PBE predicts that a two-dimensional structure of ScSbSeSTe has an E_mix (reference: ScSbSe2Te and ScSbS2Te sheets of the same type) of -0.225 meV per atom.